First-principles data

Q: What does r²SCAN+rVV10//rev-vdW-DF2 give for Al(N(CH$_3$)$_2$)2Cp adsorbed on the Al/Rh-terminated RhAl(110) surface (remark: the same calculation in rev-vdW-DF2 missed its lab check on binding energies; some starts fell apart, so it may be short-lived)?
A: The harmonic free energy of adsorption at 10 Pa (200 °C) is -1.59 eV, the harmonic free energy of adsorption at 10 Pa (300 °C) is -1.22 eV and the harmonic free energy of adsorption at 10 Pa (400 °C) is -0.86 eV.

Task: estimate the r²SCAN+rVV10//rev-vdW-DF2 result for adsorbed SiF$_2$I$_2$ on silicon-terminated MoSi$_2$(10$\bar{1}$1) (hexagonal polymorph) (remark: the same calculation in rev-vdW-DF2 missed its lab check on binding energies).
Answer: harmonic free energy of adsorption at 10 Pa (200 °C) 0.75 eV, harmonic free energy of adsorption at 10 Pa (300 °C) 1.01 eV and harmonic free energy of adsorption at 10 Pa (400 °C) 1.27 eV

Q: What does optB88-vdW//rev-vdW-DF2 give for SiH3F adsorbed on Si-terminated Mo3Si(110) (remark: the same calculation in rev-vdW-DF2 missed its lab check on binding energies)?
A: The harmonic free energy of adsorption at 10 Pa (200 °C) is -0.17 eV, the harmonic free energy of adsorption at 10 Pa (300 °C) is 0.09 eV and the harmonic free energy of adsorption at 10 Pa (400 °C) is 0.35 eV.

Task: estimate the optB88-vdW//rev-vdW-DF2 result for TaCp(CO)4 adsorbed on Si-terminated TaSi2(10-12) (remark: the same calculation in rev-vdW-DF2 missed its lab check on binding energies; the surface itself rearranges).
Answer: harmonic free energy of adsorption at 10 Pa (200 °C) 0.35 eV, harmonic free energy of adsorption at 10 Pa (300 °C) 0.67 eV and harmonic free energy of adsorption at 10 Pa (400 °C) 0.99 eV

Task: estimate the rev-vdW-DF2 result for Co(CO)$_4$ adspecies on the Si termination of CoSi$_2$(111) (remark: this method missed its lab check on binding energies).
Answer: harmonic free energy of adsorption at 10 Pa (200 °C) -0.36 eV, harmonic free energy of adsorption at 10 Pa (300 °C) -0.06 eV and harmonic free energy of adsorption at 10 Pa (400 °C) 0.25 eV

Task: estimate the RPBE//rev-vdW-DF2 result for NO adsorbed on NiAl(110) exposing both Al and Ni atoms (remark: the same calculation in rev-vdW-DF2 missed its lab check on binding energies).
Answer: harmonic free energy of adsorption at 10 Pa (200 °C) 0.16 eV, harmonic free energy of adsorption at 10 Pa (300 °C) 0.42 eV and harmonic free energy of adsorption at 10 Pa (400 °C) 0.66 eV

Q: What does r²SCAN+rVV10//rev-vdW-DF2 give for N/Ti-terminated TiN(100) with adsorbed (CH3)2NNH2 (remark: the same calculation in rev-vdW-DF2 missed its lab check on binding energies)?
A: The harmonic free energy of adsorption at 10 Pa (200 °C) is 0.08 eV, the harmonic free energy of adsorption at 10 Pa (300 °C) is 0.35 eV and the harmonic free energy of adsorption at 10 Pa (400 °C) is 0.62 eV.

Q: What does r²SCAN+rVV10//rev-vdW-DF2 give for SiH$_2$F$_2$ adspecies on the Si termination of NbSi$_2$(10$\bar{1}$2) (remark: the same calculation in rev-vdW-DF2 missed its lab check on binding energies; some starts fell apart, so it may be short-lived)?
A: The harmonic free energy of adsorption at 10 Pa (200 °C) is 0.30 eV, the harmonic free energy of adsorption at 10 Pa (300 °C) is 0.56 eV and the harmonic free energy of adsorption at 10 Pa (400 °C) is 0.81 eV.

Task: estimate the RPBE//rev-vdW-DF2 result for AlH$_2$I adsorbed on Al$_3$Sc(111) exposing both Al and Sc atoms (remark: the same calculation in rev-vdW-DF2 missed its lab check on binding energies; some starts fell apart, so it may be short-lived).
Answer: harmonic free energy of adsorption at 10 Pa (200 °C) 0.09 eV, harmonic free energy of adsorption at 10 Pa (300 °C) 0.34 eV and harmonic free energy of adsorption at 10 Pa (400 °C) 0.59 eV

Q: What does rev-vdW-DF2 give for CHCF adsorbed on Ir(111) (remark: this method missed its lab check on binding energies)?
A: The harmonic free energy of adsorption at 10 Pa (200 °C) is -2.41 eV, the harmonic free energy of adsorption at 10 Pa (300 °C) is -2.15 eV and the harmonic free energy of adsorption at 10 Pa (400 °C) is -1.88 eV.

Task: estimate the RPBE//rev-vdW-DF2 result for the CHCCHCO/Ru(10$\bar{1}$1) adsorption system (remark: the same calculation in rev-vdW-DF2 missed its lab check on binding energies).
Answer: harmonic free energy of adsorption at 10 Pa (200 °C) -2.02 eV, harmonic free energy of adsorption at 10 Pa (300 °C) -1.69 eV and harmonic free energy of adsorption at 10 Pa (400 °C) -1.37 eV

Task: estimate the rev-vdW-DF2 result for HCN adsorbed on Si-terminated HfSi(210) (axes b < c < a) (remark: this method missed its lab check on binding energies).
Answer: harmonic free energy of adsorption at 10 Pa (200 °C) -0.53 eV, harmonic free energy of adsorption at 10 Pa (300 °C) -0.27 eV and harmonic free energy of adsorption at 10 Pa (400 °C) -0.02 eV